Computed values

Si5C (P3m1), (11-20) surface, 3.6 Å film by DFT (PBE) => calculated VBM–CBM gap 0.64 eV
2H-molybdenum disulfide, neutral S antisite on the Mo site, biaxially strained by +1% in the (0001) plane, cell of 24 atoms by DFT (PBEsol) => calculated occupied-unoccupied gap 0.000 eV